{"compound": "Hf₂Pt₂Sc", "space_group": "P4/mbm, no. 127", "system": "Ti-for-Sc substitution, substitution level 1/6", "method": "LDA", "electronic DOS in a window of about ±0.4 eV centered on the Fermi energy [states/eV per atom]": 0.980}
{"compound": "C₃N₄Nb₄W₃", "space_group": "P3m1, no. 156", "system": "As-for-N substitution (site 4 of 4), dopant: As, 25%", "method": "HSEsol", "electronic DOS in a window of about ±0.4 eV centered on the Fermi energy [states/eV per atom]": 0.199}
{"compound": "ScCo2", "space_group": "Fd-3m", "system": "neutral Sc vacancy, 24-atom cell", "method": "r2SCAN", "electronic DOS in a window of about ±0.4 eV centered on the Fermi energy [states/eV per atom]": 0.843, "spin polarization P close to the Fermi level [%]": -55.68, "M_tot per cell [Bohr magnetons]": 19.19, "maximum local spin moment [Bohr magnetons]": 1.790}
{"compound": "Au₃CuLa₂", "space_group": "Pmm2, no. 25", "method": "r2SCAN", "electronic DOS in a window of about ±0.4 eV centered on the Fermi energy [states/eV per atom]": 0.667}
{"compound": "Ba₂O₆RuTi", "space_group": "Fm3̄m, no. 225", "system": "neutral Ru vacancy, cell size N_atoms = 40", "method": "vdW-DF3-opt1", "remark": "doubtful: the average over energy may be far from the value at the Fermi level itself, and can even change the other way", "electronic DOS in a window of about ±0.4 eV centered on the Fermi energy [states/eV per atom]": 0.513}
{"compound": "P₄W", "space_group": "C2/c, no. 15", "system": "As-for-P substitution (next to 2 P and 2 W), substitution level 1/24", "method": "r2SCAN", "electronic DOS in a window of about ±0.4 eV centered on the Fermi energy [states/eV per atom]": 0.124}
{"compound": "VRh", "space_group": "P4/mmm", "system": "Co substituting for Rh, 1 in 16", "method": "HSE12s", "remark": "doubtful: the cells may differ in a second way, such as a distortion that only some of them made, so their differences needn't come from the stated change", "electronic DOS in a window of about ±0.4 eV centered on the Fermi energy [states/eV per atom]": 0.578}
{"compound": "Br₃I₃IrLi₂", "space_group": "P1, no. 1", "method": "PBEsol", "electronic DOS in a window of about ±0.4 eV centered on the Fermi energy [states/eV per atom]": 0.620}
{"compound": "Si₃TiWZr₃", "space_group": "P6̄c2, no. 188", "system": "neutral antisite Ti on the W sublattice, cell size N_atoms = 32", "method": "r2SCAN", "electronic DOS in a window of about ±0.4 eV centered on the Fermi energy [states/eV per atom]": 0.534}
{"compound": "Sb₃Sc₄Te", "space_group": "Cmmm, no. 65", "method": "LDA (VWN)", "electronic DOS in a window of about ±0.4 eV centered on the Fermi energy [states/eV per atom]": 0.392}
{"compound": "BiCs₃KO₁₂Ta₃", "space_group": "R3̄m, no. 166", "method": "PBEsol", "electronic DOS in a window of about ±0.4 eV centered on the Fermi energy [states/eV per atom]": 0.397}
{"compound": "AlCo₂Si₂", "space_group": "P3̄m1, no. 164", "system": "Mo-for-Co substitution, dopant: Mo, 5.56%", "method": "HSE06", "electronic DOS in a window of about ±0.4 eV centered on the Fermi energy [states/eV per atom]": 0.234}
{"compound": "CoPt₃", "space_group": "Pm3̄m, no. 221", "system": "Ta-for-Co substitution, substitution level 1/8", "method": "HSEsol", "electronic DOS in a window of about ±0.4 eV centered on the Fermi energy [states/eV per atom]": 0.517, "spin polarization P close to the Fermi level [%]": 1.22, "maximum local spin moment [Bohr magnetons]": 2.510}
{"compound": "RuSn₄Zn", "space_group": "I4/mcm, no. 140", "system": "neutral antisite Zn on the Ru sublattice, cell size N_atoms = 24", "method": "HSE06", "electronic DOS in a window of about ±0.4 eV centered on the Fermi energy [states/eV per atom]": 0.355}
{"compound": "N₅V₂W₃", "space_group": "Cm, no. 8", "method": "HSEsol", "electronic DOS in a window of about ±0.4 eV centered on the Fermi energy [states/eV per atom]": 0.416}
{"compound": "KLa₂MnO₅", "space_group": "Immm, no. 71", "method": "optB86b-vdW", "electronic DOS in a window of about ±0.4 eV centered on the Fermi energy [states/eV per atom]": 0.186, "spin polarization P close to the Fermi level [%]": 88.11, "maximum local spin moment [Bohr magnetons]": 3.589}
{"compound": "Nb₁₂TaVZr₂", "space_group": "Imm2, no. 44", "method": "PBEsol", "electronic DOS in a window of about ±0.4 eV centered on the Fermi energy [states/eV per atom]": 1.461, "G_VRH [GPa]": 30.16, "polycrystalline Young's modulus (Hill) [GPa]": 85.33, "maximum zone-centre phonon frequency ω_max of the modelled cell [cm^-1]": 220.3, "mixing energy relative to ZrTaNb₆ and ZrVNb₆ in the Amm2 structure [meV/atom]": -0.144, "Poisson's ratio νH in the Hill approximation": 0.415}
{"compound": "HfN₂Sn₂Zr₃", "space_group": "P3m1, no. 156", "method": "TPSS", "remark": "doubtful", "electronic DOS in a window of about ±0.4 eV centered on the Fermi energy [states/eV per atom]": 0.474}
{"compound": "Ag₂GeSiSr", "space_group": "I4mm, no. 107", "method": "vdW-DF-cx", "electronic DOS in a window of about ±0.4 eV centered on the Fermi energy [states/eV per atom]": 0.318}
{"compound": "Sr3Cr2O8", "space_group": "R-3m", "method": "HLE17", "electronic DOS in a window of about ±0.4 eV centered on the Fermi energy [states/eV per atom]": 0.389, "spin polarization P close to the Fermi level [%]": 100, "maximum local spin moment [Bohr magnetons]": 1.109}
{"compound": "CCr₅Ge₃", "space_group": "P6₃/mcm, no. 193", "system": "Mn-for-Cr substitution (8-fold site), substitution level 1/20", "method": "r2SCAN", "remark": "doubtful", "electronic DOS in a window of about ±0.4 eV centered on the Fermi energy [states/eV per atom]": 0.643, "spin polarization P close to the Fermi level [%]": 34.91, "M_tot per cell [Bohr magnetons]": 37.87, "maximum local spin moment [Bohr magnetons]": 3.034}
{"compound": "Ti2V3Fe", "space_group": "R-3m", "system": "Nb substituting for Ti, 12.5% Nb", "method": "r2SCAN", "electronic DOS in a window of about ±0.4 eV centered on the Fermi energy [states/eV per atom]": 0.872}
{"compound": "MoCo6Al", "space_group": "P-6m2", "method": "SOGGA", "electronic DOS in a window of about ±0.4 eV centered on the Fermi energy [states/eV per atom]": 1.235, "spin polarization P close to the Fermi level [%]": -35.44, "maximum local spin moment [Bohr magnetons]": 0.989}
{"compound": "NiTi₂W", "space_group": "P4/mmm, no. 123", "system": "neutral W vacancy, cell size N_atoms = 32", "method": "PBEsol", "electronic DOS in a window of about ±0.4 eV centered on the Fermi energy [states/eV per atom]": 0.986}